Calculated properties

amorphous In-Ga oxide (In:Ga = 1:5), O atom (bonded to 1 In and 2 Ga; 3.51 Å from the defect) at an O vacancy (charge +2; the missing O was bonded to 3 Ga; nearest metals Ga at 1.7 Å, Ga at 2.1 Å, Ga at 2.2 Å, Ga at 2.4 Å and Ga at 3.2 Å) by r2SCAN (remark: not checked against measurements; a learned potential made the glass; without the cell's charged background, about 0.2 eV higher per unit of positive charge; with the core hole its sign may differ) → O 1s BE shift (initial state only) vs. mean O BE of the defect-free film 0.39 eV, change in the atom's initial-state O 1s binding energy on introducing the defect -0.18 eV
antipolar orthorhombic (Pbca) Hf0.5Zr0.5O2 with Ti on 6.25% of the cation sites, stress-free, one quasi-random Hf15Zr15Ti2O64 cell by r2SCAN (remark: not checked against measurements) → energy difference from the polar Pca2_1 phase, E − E(Pca2_1) -8.9 meV per formula unit
gas-phase reaction Co(acac)3 + H2 → CoH(acac)2 + Hacac, acac: acetylacetonato by transition-state theory on r²SCAN-D4//PBE0-D3(BJ) (remark: not checked against measurements; oxidative addition wasn't searched) → log10(k_obs/s⁻¹) under pseudo-first-order conditions, 100 Pa co-reactant, 200 °C -13.5, log10(k_obs/s⁻¹) under pseudo-first-order conditions, 100 Pa co-reactant, 300 °C -10.1, log10(k_obs/s⁻¹) under pseudo-first-order conditions, 100 Pa co-reactant, 400 °C -7.7
W in place of one Ir atom 2.3 Å below the Al/Ir-terminated IrAl(110) surface by rev-vdW-DF2 (remark: this method missed its lab check on pure metals) → ΔE_sub (W from W(s), Ir to Ir(s)) 2.88 eV, energy change on moving the impurity to this site from an equivalent site 4.4 Å below the surface -0.08 eV
the reaction Cu(dmap)* + H* → Cu* + Hdmap* on Cu(111), Hdmap: 1-dimethylamino-2-propanol, dmap: 1-dimethylamino-2-propoxide by harmonic transition-state theory on rev-vdW-DF2 (remark: this method missed its lab check on barriers; the saddle is only one stage's, and another may be higher; DFT didn't follow the whole path) → log10(kf/s⁻¹) at 200 °C, per site at unit coverages 5.2, log10(kf/s⁻¹) at 300 °C, per site at unit coverages 6.7, log10(kf/s⁻¹) at 400 °C, per site at unit coverages 7.7, log10 of the reverse rate constant in s⁻¹ at 300 °C, per site at unit coverages 11.4
P21/c polymorph of HfO2 with an overall cation-site Al occupancy of 12.5%, a compensating O-site vacancy fraction of 3.12% and the dopants ordered to fill contiguous cation planes one at a time, perpendicular to the polar polymorph's c axis, Hf28Al4O62 periodic cell, no epitaxial constraint, relaxed lattice by r2SCAN (remark: not checked against measurements) → average high-frequency dielectric constant ε∞ 4.32
diamond cubic silicon in Fd-3m, no. 227, substitutional Cr impurity (Cr_Si), charge 0, spin 1, about Td symmetry, nucleus: Si with 4 Si at 2.35 to 2.36 Å, 3.87 Å from the atom with the most spin, mean of 12 alike by PBEsol on HSE06 geometries (remark: may be spin-contaminated; the isotropic part lacks core polarization) → ²⁹Si isotropic hf coupling (Axx + Ayy + Azz)/3 -9.56 MHz, ²⁹Si dipolar hyperfine coupling T (A∥ = a_iso + 2T) -0.10 MHz
surface reaction Si3H8_ads → SiH3SiH2_ads + SiH3_ads on NbSi2(10-12), Si termination by r²SCAN+rVV10//rev-vdW-DF2 (remark: the same calculation in rev-vdW-DF2 missed its lab check; it probably has a faster way to split; no saddle was found on the path) → energy barrier of the proposed pathway from the adsorbed reactant 0.00 eV, maximum energy along the proposed reaction path, relative to the gas-phase reactant -1.59 eV
c-[CCHCHCH(O)CHCH]* + O* → c-[CCCHCH(O)CHCH]* + OH* on Mo(110) by harmonic transition-state theory on r²SCAN+rVV10//rev-vdW-DF2 (remark: the same calculation in rev-vdW-DF2 missed its lab check on barriers) → log10(kf/s⁻¹) at 200 °C, per site at unit coverages -1.7, log10(kf/s⁻¹) at 300 °C, per site at unit coverages 0.9, log10(kf/s⁻¹) at 400 °C, per site at unit coverages 2.7, log10 of the reverse rate constant in s⁻¹ at 300 °C, per site at unit coverages 5.4
amorphous In-Ga-Zn oxide (In:Ga:Zn = 1:1:4), Ga atom (bonded to 4 O; 3.10 Å from the defect) at an O vacancy holding two H (charge 0; as two H on metals; the missing O was bonded to 2 Ga and 1 Zn; nearest metals Zn at 1.9 Å, Ga at 1.9 Å, Ga at 2.1 Å, Ga at 3.0 Å and Ga at 3.1 Å) by LAK on r²SCAN geometries (remark: such values missed their lab check; a learned potential made the glass; includes a lasting rearrangement of the glass; the sign means little, as η is near 1) → ⁷¹Ga quadrupolar coupling constant C_Q -6.1 MHz
amorphous mixed oxide of indium, gallium and zinc in the atomic proportions 3:1:2, In atom (bonded to 5 O; 3.77 Å from the defect) at interstitial H (charge -1; as H on metal; nearest metals In at 1.8 Å, In at 2.0 Å, In at 2.8 Å, In at 3.0 Å and In at 3.4 Å) by LAK on r²SCAN geometries (remark: such values missed their lab check, which had only other elements; a learned potential made the glass; usually not the lowest form at this charge; includes a lasting rearrangement of the glass; the sign means little, as η is near 1) → ¹¹⁵In C_Q -124 MHz
bond cleavage in isolated Nb(NH2)4⁻ giving Nb(NH2)3⁻ + NH2 by ωB97M-V//ωB97X-D3(BJ) (remark: not checked against measurements; a ground state's spin is unsure; the ion is at best metastable) → dissociation energy at 0 K 3.50 eV
tetragonal (P42/nmc) HfO2 with Mg on 3.12% of the cation sites and compensating vacancies on 1.56% of the O sites, clamped to the polar phase's (001) plane at -3% biaxial strain, in its own lowest orientation, one quasi-random Hf31MgO63 cell by LDA (remark: not checked against measurements; the tetragonal cell is distorted, and is tetragonal only on average) → computed bandgap energy (counting any defect levels) 4.2 eV
trimethyl(pyrrolidino)silane adsorbed on bare monoclinic WO3(001), not dissociated, surface concentration 0.92E14 cm-2 by r²SCAN+rVV10 (remark: the gap nearly closes, so it's sensitive to the cell and method; at best metastable, as a reacted form is lower in r2SCAN+rVV10) → closest-contact distance between adsorbate H and surface W atoms not bonded to each other 2.75 angstrom, maximum adsorption-induced Si–N bond length change 0.036 angstrom, maximum adsorption-induced C–N bond length change -0.013 angstrom
(112) slab of tetragonal WSi2 with one C atom substituted at the W site 1.2 Å below its Si-terminated surface, C does not stay on-site when relaxed by rev-vdW-DF2 (remark: this method missed its lab check on pure metals; a host atom moved far off its site; metastable, as a structure with a displaced host atom lies lower) → ΔE_sub for C replacing W, with μ(C) = E(CH4, gas) − 2 E(H2, gas) and μ(W) = E(solid W) per atom 4.53 eV
gaseous W(CO)2(PH3)⁺, cation of: dicarbonyl(phosphine)tungsten by ωB97M-V//ωB97X-D3(BJ) (remark: a ground state's spin is unsure) → spin multiplicity of the ground state 2
amorphous SiO2 film surface with an areal OH density of 4.1/nm², reaction O-H* + Hf(OtBu)4 → O-Hf(OtBu)3* + tBuOH (Hf(OtBu)4 = tetrakis(tert-butoxo)hafnium) at a full inhibitor layer of butylphosphonic acid (bound by BuPO3H2 + OH* → PC4H10O3* + H2O; 3.4 per nm²), less one molecule per cell,, slab cell with a surface area of 1.45 nm² by optB88-vdW//r²SCAN+rVV10 (remark: not checked against measurements; one patch of a glass that a learned potential made; the separated products may be too high; the slab has a lower form) → energy of the separated products relative to the separated reactants -0.07 eV
melt-quenched amorphous InGaZnO4 (quench rate 3 K/ps), O atom (bonded to 2 Ga and 1 Zn; 2.92 Å from the defect) at an O vacancy holding two H (charge +2; as one H on metal and a hydroxyl; the missing O was bonded to 2 In, 1 Ga and 1 Zn; nearest metals Ga at 1.9 Å, Zn at 2.1 Å, In at 2.3 Å, In at 2.5 Å and Zn at 3.3 Å) by r2SCAN (remark: not checked against measurements; a learned potential made the glass; without the cell's charged background, about 0.2 eV higher per unit of positive charge; with the core hole its sign may differ) → O 1s BE shift (initial state only) vs. mean O BE of the defect-free film 0.34 eV, change in the atom's initial-state O 1s binding energy on introducing the defect 0.07 eV
amorphous mixed oxide of indium, gallium and zinc in the atomic proportions 4:1:1, O atom (neighbours In at 2.04 Å (which has 5 O), In at 2.08 Å (5 O), In at 2.11 Å (5 O)), sample 2, generated by quenching, no defect introduced, smeared by 1 eV, energy axis anchored to the peak position measured for ZnO by LAK with a full core hole on r²SCAN geometries (remark: not checked against measurements; a learned potential made the glass) → cross section at the 1st of 4 maxima in the O K-edge NEXAFS spectrum 0.84 Mb, X-ray absorption cross-section σ at the 2nd of 4 O K-edge peaks 0.82 Mb, O K-edge XANES intensity at the top of peak 3 of 4 (as a cross section) 0.43 Mb, oxygen K-edge X-ray absorption cross section at peak 4 of 4 0.43 Mb
two-atom system of uncharged Zr and Sn in free space, lowest-energy electronic solution found, vs. two non-interacting atoms by scalar-relativistic ωB97M-V (remark: not checked against measurements) → interatomic potential energy U(r) at r = 2.2 Å 0.003 eV, interatomic potential energy U(r) at r = 2.4 Å -1.131 eV
amorphous In-Zn-O with In:Zn = 5:1, O atom (bonded to 3 In and 1 Zn; 3.51 Å from the defect) at interstitial H (charge +1; as a hydroxyl; nearest metals Zn at 2.6 Å, In at 2.7 Å, Zn at 2.8 Å, In at 2.9 Å and In at 3.2 Å) by HSE06 on r²SCAN geometries (remark: such values missed their lab check; a learned potential made the glass) → ¹⁷O quadrupole coupling C_Q (eQV_zz/h) -2.10 MHz
gas-phase dissociation hmds → (CH3)3SiN + SiMe3, parent molecule: bis(trimethylsilyl)aminyl radical by CCSD(T)//ωB97X-D3(BJ) (remark: not checked against measurements) → bond dissociation energy D_0 4.40 eV
(111) surface of rhodium with one adatom, reaction Rh(acac)* + Hacac(g) → Rh(acac)2* + 0.5 H2(g) at the added Rh atom (originally bonded to 3 Rh), A = 1.55 nm² per surface cell by RPBE//r²SCAN+rVV10 (remark: not checked against measurements; its electronic state is in doubt; r2SCAN+rVV10's magnetism here may be an artefact) → ΔE of ligand uptake 0.53 eV
clean Si0.25Ge0.75(001)-2×1, band of the antisymmetric Si-H stretch of SiH3 bonded to Si (one mode per cell) at the reacting site after the step SiH4(g) → SiH3* + H* (at the two atoms of one dimer (bare Si and bare Si)), 2.5 nm² cell by PBEsol (remark: the product may have lower forms) → avg. bond length (stretching bonds) 1.500 angstrom
one Na atom on free-standing pristine monolayer GaS, where it lands, in a periodic sheet of 64 atoms by r²SCAN+rVV10 (remark: the spin state depends on the k-mesh) → E_HOMO − E_vac (atom side) -2.83 eV, bottom empty electronic level, measured from the vacuum level on the side where the atom sits -2.73 eV
amorphous Al2O3 film surface with an areal OH density of 7.2/nm², reaction [C5H9O2]* + Mo(CO)6 → [C5H9O2]Mo(CO)5* + CO at a full inhibitor layer of pivalic acid (bound by tBuCOOH + OH* → C5H9O2* + H2O; 3.6 per nm²), less one molecule per cell,, 1.11 nm² supercell, gas pressure 10 Pa by transition-state theory on rev-vdW-DF2//r²SCAN+rVV10 (remark: not checked against measurements; one patch of a glass that a learned potential made; the slab has a lower form; with estimated vibrations) → log10 of the net turnover frequency in s⁻¹ at 150 °C, neglecting competing reactions -18.5, log10 of the net turnover frequency in s⁻¹ at 250 °C, neglecting competing reactions -15.0, log10 of the net turnover frequency in s⁻¹ at 350 °C, neglecting competing reactions -12.6
amorphous Si3N4 with 4.3 NH2 and 4.3 NH per nm² versus amorphous SiO2 with 4.1 OH per nm², initial uptake of MoCl5 after the inhibitor bis(dimethylamino)dimethylsilane (100 Pa; a full layer wherever it stays), precursor at 10 Pa by transition-state theory on optB88-vdW//r²SCAN+rVV10 (no better than guessing on published processes) (remark: r2SCAN+rVV10 missed its lab check on sticking probabilities; first steps on ideal surfaces, not a film's selectivity; one patch of a glass that a learned potential made; the slab has a lower form; this approach missed its lab check on selectivity) → log10[uptake rate on Si3N4 / uptake rate on SiO2] at 250 °C 6.6
aqueous cleavage of the Si-O bond of Si(CH3)3-OSi(OH)3 (a cluster model of a silylated oxide or low-k film) by water (helped by ethylenediamine), 1 M etchant, 3 more waters treated explicitly, associative channel by LC-ωPBE-D3(BJ)/SMD//B3LYP-D4 (remark: this method missed its lab check) → ΔG‡ at 25 °C (maximum rise in G from the reactants or any prior minimum) 87.6 kJ mol⁻¹, log10(k_Eyring/s⁻¹) per bond at 25 °C with 1 mol/L etchant -2.6
rock salt Al0.75Sc0.25N with Ge on 6.25% of the cation sites and compensating vacancies on 2.08% of the cation sites, stress-free, one quasi-random Al32Sc12Ge3N48 cell by r2SCAN (remark: not checked against measurements) → lattice constant a 4.184 angstrom
Zn(N(CH3)2) adsorbed on W(110) by RPBE//rev-vdW-DF2 (remark: the same calculation in rev-vdW-DF2 missed its lab check) → ΔE_form (ref. Zn(s), CH4(g), NH3(g), H2(g)) 1.72 eV
monoclinic hafnium dioxide, vacancy–Sn defect pair (v_O–Sn_Hf), on O bonded to 3 Hf at 2.08 Å on average, magnetization 1 μB per cell at charge -1 and 0 μB per cell at charge -2 by r2SCAN (remark: the host also self-traps holes; such energies were too low in their lab check) → vertical photoluminescence energy for hole capture at charge -2 3.64 eV
gas-phase DEA reaction PtBr2 + e⁻ → PtBr + Br⁻ by PBE0-D3(BJ)//ωB97X-D3(BJ) (remark: not checked against measurements) → reaction threshold energy from thermochemistry at 0 K -0.07 eV